First-principles data

r2SCAN run on tetralithium orthosilicate (Li4SiO4) (I-42m, #121) finished: atomic volume = 9.2 Å3/atom
r2SCAN run on SrAlSn (P3m1, #156) finished: atomic volume = 29.2 Å3/atom